- gas-phase DEA channel Al(OH)2 + e⁻ → Al(OH) + OH⁻: r2SCAN-D4//ωB97X-D3(BJ) (remark: not checked against measurements) thermochemical threshold at 0 K 1.96 eV